## O vacancy near the o-HfO2(100)/a-SiO2 interface, 3.0 Å into the orthorhombic HfO2 from interface 1, total charge +1, reaction: H in the O vacancy → the vacancy + H on a nearby anion
HISS results
remark: one path at one site in one model; not checked against measurements
forward reaction barrier: 3.10 eV
barrier height for the reverse reaction: 1.23 eV
reaction energy (negative = exothermic): 1.87 eV

## CH3NCH2* dissociation into CH3NCH* + H* on ScSi(010) (Sc/Si termination, c < a < b setting)
RPBE//rev-vdW-DF2 results
E_TS − E_IS, with the adsorbed reactant as initial state: 0.80 eV
E_TS − E(gas-phase reactant): -0.27 eV